First-principles data

| Compound | Space group | System | Theory | Remark | Result |
|---|---|---|---|---|---|
| MgHfO3 | R3c | - | r2SCAN+rVV10 | - | volumetric mass density 7.39 g/cm³; energy above the lowest-energy combination of other phases 41 meV atom⁻¹; E_coh per atom 6.90 eV/atom |
| NbS3-I | P-1, triclinic | ISPIN = 1 | r2SCAN+rVV10 | - | formation enthalpy -0.95 eV/atom |
| In5Bi2Te | I4/mcm | (301) surface | r2SCAN+rVV10 | - | γ_surf 0.46 J m⁻² |
| Mg3Fe8Cd | R3m | (0001) surface | r2SCAN | - | γ_surf 1.62 J m⁻² |
| TiTc2Sb | Fm-3m | - | the bands' velocities (r2SCAN, with PBEsol's spin-orbit correction) | - | r2SCAN plasma frequency 4.23 eV |
| rhombohedral Mg2ZnAl3 | R-3m, rhombohedral | - | r2SCAN | - | r2SCAN square-wire resistivity ρ (w = 8 nm, T = 300 K, any SOC correction included) 15.7 μΩ·cm; Drude relaxation time at 300 K (r2SCAN, with any spin-orbit correction) 7.6 fs; phonon contribution to the resistivity at 77 K from Ziman's formula with the r2SCAN functional and any spin-orbit coupling (SOC) correction 1.25 μΩ·cm; unscreened plasma frequency (r2SCAN, spin-orbit corrected where applicable) 8.60 eV; phonon-limited temperature coefficient of resistivity α (300 K) 0.372 % per K; r2SCAN electrical resistivity anisotropy ratio (max/min, including any SOC correction) 1.38 |
| La2AlSi3 | Imm2 | - | r2SCAN | - | average volume per atom 22.4 A^3/atom |
| tetradymite-type Bi2TeSe2 | - | - | strained cells' stresses (r2SCAN+rVV10) | - | longitudinal elastic constant c_l (input to AMSET) 59 GPa |
| trigonal BaZnO2 | P3121, trigonal | - | HSEsol | without LO-TO splitting | ω_max(Γ) 652 cm-1 |
| rhombohedral ordered GeTe0.5Se0.5 | R3m, rhombohedral | - | r2SCAN+rVV10 | - | average volume per atom 25.0 A^3/atom |
| double perovskite La2NiTiO6 | - | temperature: 300 | Boltzmann equation in the hybrid HSE06 | - | mean relative phonon linewidth at 300 K (BTE, HSE06) 3.14 %; wave-like tunneling fraction of κ_L at 300 K from the Boltzmann transport equation with HSE06 11.31 % |
| LiTlPbO4 | Imma | (001) surface | r2SCAN | - | γ_surf 0.74 J m⁻² |
| La3AlO6 | R-3 | - | G0W0 with spin-orbit coupling | - | computed electronic band gap 6.12 eV |
| tetragonal YMgSn(112) surface | I4/mmm, tetragonal | - | r2SCAN | - | γ_surf 0.92 J m⁻² |
| clinopyroxene CaFeSi2O6 | - | - | r2SCAN+U | - | highest magnetic moment on any atom 3.48 μB; magnetic polarization J 0.00 T; ferromagnetic stabilization energy relative to the lowest competing magnetic order -1.7 meV per magnetic atom |
| LaWBO6 | P21 | - | r2SCAN with the gap of HSE06, with independent particles | - | max. principal optical refractive index extrapolated to zero photon energy 1.95; single-oscillator energy E_0 9.9 eV |